Computed values

Compound & Method & Length of the W-Cl bond to the dissociating ligand before dissociation [Å] & Total Wiberg-Mayer bond order to the leaving ligand & Inverse compliance constant of the breaking bond [N/m] & Bader charge of the leaving ligand in the reactant [e] & Vertical electronic dissociation energy (unrelaxed fragments) [kJ mol⁻¹] \\
\hline
gas-phase reaction WCl5(OiPr) → WCl4(OiPr) + Cl & PBE0-D3(BJ) & 2.327 & 0.82 & 188 & -0.50 & 324 \\